DFT results

Q: What does HSE06 hybrid DFT give for Ba(N3)F (P4/nmm)?
A: The magnetization M is 0.0 μB per atom.

Task: estimate the r2SCAN meta-GGA result for Ca5Al2Sb6 (Pbam).
Answer: magnetization M 0.0 μB per atom

Task: estimate the HSE06 hybrid DFT result for KGa3Al2SnP6 (P3m1).
Answer: magnetization M 0.0 μB per atom

Q: What does HSE06 hybrid DFT give for MnPt3O8 (Pmc21) (remark: the magnetic order is undecided)?
A: The magnetization M is 0.0 μB per atom.